Simulation summary

1. TiSi2 (space group Fddd), free-standing 1.21 nm diameter [100] nanowire, with a the shortest axis and c the longest, 39 atoms per repeat, as Ti13Si26, 300 K, current along the wire: DFT (r2SCAN) (remark: not checked against measurements; partly reconstructed from the ideal cut) ballistic conductance (Fermi level shifted by -0.2 eV) 5.98 G₀, ballistic conductance (Fermi level shifted by -0.1 eV) 6.04 G₀, ballistic conductance (Fermi level shifted by +0.1 eV) 4.73 G₀, ballistic conductance (Fermi level shifted by +0.2 eV) 4.92 G₀
2. moly disilicide (MoSi2) (space group I4/mmm), isolated [001] nanowire with a diameter of 1.02 nm, made, 48 atoms per unit cell, composition Mo16Si32, T = 300 K, transport along the wire axis: PBEsol on rescaled r²SCAN geometries (remark: not checked against measurements; the k-mesh may miscount a channel) ballistic conductance (Fermi level shifted by -0.2 eV) 7.58 G₀, ballistic conductance (Fermi level shifted by -0.1 eV) 5.89 G₀, ballistic conductance (Fermi level shifted by +0.1 eV) 4.02 G₀, ballistic conductance (Fermi level shifted by +0.2 eV) 4.27 G₀
3. nickel monoaluminide (NiAl) (space group Pm-3m), isolated [100] nanowire with a diameter of 0.56 nm, made, 6 atoms per unit cell, composition Al3Ni3, T = 300 K, transport along the wire axis: PBEsol on rescaled r²SCAN geometries (remark: not checked against measurements; functionals differ widely on its moments; its moments gain little, and may vanish with more k-points) ballistic conductance (Fermi level shifted by -0.2 eV) 3.32 G₀, ballistic conductance (Fermi level shifted by -0.1 eV) 4.05 G₀, ballistic conductance (Fermi level shifted by +0.1 eV) 5.01 G₀, ballistic conductance (Fermi level shifted by +0.2 eV) 5.31 G₀
4. trimolybdenum silicide (Mo3Si) (space group Pm-3n), isolated [111] nanowire with a diameter of 0.42 nm, made, 8 atoms per unit cell, composition Mo6Si2, T = 300 K, transport along the wire axis: DFT (r2SCAN) (remark: not checked against measurements; partly reconstructed from the ideal cut; gapped, so only thermal carriers conduct and the value is very unsure) ballistic conductance 0.000 G₀, ballistic conductance per cross-sectional area 0.000 ×10¹⁵ S/m², ratio to the bulk's ballistic conductance per area 0.000, ratio to the bulk's conductivity (at the same constant relaxation time) 0.000
5. niobium monophosphide (NbP) (space group I4_1md), isolated [110] nanowire with a diameter of 0.78 nm, made, 14 atoms per unit cell, composition Nb7P7, T = 300 K, transport along the wire axis: RPBE on rescaled r²SCAN geometries (remark: not checked against measurements) ballistic conductance 3.12 G₀, ballistic conductance per cross-sectional area 0.503 ×10¹⁵ S/m², ratio to the bulk's ballistic conductance per area 7.35, ratio to the bulk's conductivity (at the same constant relaxation time) 5.76, share of the ballistic conductance in the majority spin channel 34 %
6. titanium monoaluminide (TiAl) (space group P4/mmm), isolated [110] nanowire with a diameter of 0.76 nm, made, indices of the four-atom cell, 8 atoms per repeat, as Al4Ti4, 300 K, current along the wire: PBEsol on rescaled r²SCAN geometries (remark: not checked against measurements) ballistic conductance 4.95 G₀, ballistic conductance per cross-sectional area 0.849 ×10¹⁵ S/m², ratio to the bulk's ballistic conductance per area 0.957, ratio to the bulk's conductivity (at the same constant relaxation time) 0.728, share of the ballistic conductance in the majority spin channel 53 %
7. elemental ruthenium (Ru) (space group P6_3/mmc), isolated [0001] nanowire with a diameter of 0.99 nm, made, 24-atom repeat unit, axial transport at 300 K: PBEsol on rescaled r²SCAN geometries (remark: not checked against measurements; functionals differ widely on its moments) ballistic conductance 9.81 G₀, ballistic conductance per cross-sectional area 1.01 ×10¹⁵ S/m², ratio to the bulk's ballistic conductance per area 0.596, ratio to the bulk's conductivity (at the same constant relaxation time) 0.186, share of the ballistic conductance in the better-conducting spin channel 50 %
8. rhodium aluminide (RhAl) (space group Pm-3m), isolated [111] nanowire with a diameter of 1.55 nm, made, 74 atoms per unit cell, composition Al37Rh37, T = 300 K, transport along the wire axis: DFT (r2SCAN) (remark: not checked against measurements; a slightly lower magnetic state may exist; the k-mesh may miscount a channel) ballistic conductance 8.81 G₀, ballistic conductance per cross-sectional area 0.360 ×10¹⁵ S/m², ratio to the bulk's ballistic conductance per area 0.861, ratio to the bulk's conductivity (at the same constant relaxation time) 0.291